2H-LiNbS₂, carriers: electrons by a model fitted to full electron-phonon transport (PBEsol, on bands fitted to HSE06's) → n-type PF_max (averaged over directions, model fitted to full electron-phonon matrix elements) 33 μW/(cm K²)
ordered Cs₀.₅Rb₀.₅Au (space group Fm3̄m), carriers: electrons by a model fitted to full electron-phonon transport (PBEsol, on bands fitted to HSE06's, with spin-orbit coupling) → n-type PF_max (averaged over directions, model fitted to full electron-phonon matrix elements) 13 μW/(cm K²)